Simulation summary

Task: estimate the rev-vdW-DF2 result for the dissociation of Ta(cyclo[CCHCHCHCH])* into Ta* and cyclo[CCHCHCHCH]* on the Si-terminated TaSi2(10-12) surface.
Answer: tantalum-carbon distance in the activated complex (bond being broken) 3.27 Å, absolute value of the transition-state imaginary frequency, frozen slab 80 1/cm, net atomic Bader charges summed over the adsorbate in the transition state -0.31 e and ZPE correction to the forward barrier -0.06 eV

Task: estimate the rev-vdW-DF2 result for the Ta(CH3)4Cl* + H* -> Ta(CH3)3Cl* + CH4* step on the Al-terminated Al3Ta(110) slab (remark: a lower path, on which other bonds change too, may exist).
Answer: tantalum-carbon distance in the activated complex (bond being broken) 2.48 Å, carbon-hydrogen distance in the activated complex (bond being formed) 1.35 Å, absolute value of the transition-state imaginary frequency, frozen slab 706 1/cm, net atomic Bader charges summed over the adsorbate in the transition state -1.70 e and ZPE correction to the forward barrier 0.00 eV